Simulation summary

Crystal	Space group	Case	Functional	Remark	Result
beta-silicon nitride	-	point defect Li_{i}, BTE-RTA, T = 300 K, q = +1, n_def = 1e20 cm⁻³, carrier-phonon scattering not included	r2SCAN + T-matrix and Boltzmann transport	this method missed its lab check on dopants that give free carriers; the defect's scattering is probably a little low; this method makes the pure crystal's conductivity far too high; rough, as an atom is too loosely held to be harmonic	phonon frequency (below which 50% of the heat is carried) 4.8 THz; phonon mean free path (below which 50% of the heat is carried) 250 nm
H interstitial in low-density amorphous InGaZnO4 (5.24 g/cm³)	-	N = 168 atoms, sample 7, E_F − E_CBM = 0, with respect to ½H2	HISS	a learned potential made the glass; the activation energy is too high, to judge by measurements	lowest formation energy plus long-range migration barrier (charge +1) 0.68 eV
quartz (silicon dioxide)	P3_221, #154	N_{O}–As_{Si}, charge 0, atom: As with 1 N at 1.66 Å and 3 O at 1.72 to 1.73 Å, part of the defect	HSE06 ΔSCF on r2SCAN geometries	such values missed their lab check	core-level As 3d binding-energy shift (relative to As on Si's site at charge +1) -2.50 eV
dissociative ionization of gas-phase FCO by electron impact to give CO⁺ + F + 2e⁻	-	-	r2SCAN-D4//ωB97X-D3(BJ)	not checked against measurements	thermochemical threshold energy at 0 K 15.77 eV